Simulation summary

Task: estimate the LAK on r²SCAN geometries result for an O atom (bonded to 1 In and 2 Ga; 3.89 Å from the defect) at an O vacancy holding one H (charge +1; as H on metal; the missing O was bonded to 3 In and 1 Zn; nearest metals In at 1.8 Å, In at 2.5 Å, In at 2.8 Å, In at 2.9 Å and Zn at 3.0 Å) in low-density non-crystalline InGaZnO4 (mass density 5.53 g/cm³) (remark: such values missed their lab check; a learned potential made the glass).
Answer: ¹⁷O C_Q 5.72 MHz